DFT results

We ran ωB97M-V/SMD//B3LYP-D4 on the first transition state in the aqueous cleavage of the Si-N bond of SiF3-NHSi(CH3)3 (a cluster model of SiCN) by HF (3 further explicit waters, etchant at 1 mol/L, associative path; at this point: Si-F forms and 2 H transfers) and found that its Wiberg bond index of the Si–N bond to the leaving group is 0.84, its q_IAO(central Si) is 2.02 e, its leaving-nitrogen IAO charge is -1.18 e and its Wiberg index of the developing Si···F bond is 0.18.
We ran ωB97M-V/SMD//B3LYP-D4 on the fifth transition state in the aqueous cleavage of the Si-N bond of Si(NH2)F2-N(SiH3)2 (a cluster model of silicon nitride) by HO2⁻ (keeping its O-O bond) (3 further explicit waters, etchant at 1 mol/L, associative path; at this point: H transfer) and found that its Wiberg bond index of the Si–N bond to the leaving group is 0.47, its q_IAO(central Si) is 1.84 e and its leaving-nitrogen IAO charge is -1.16 e.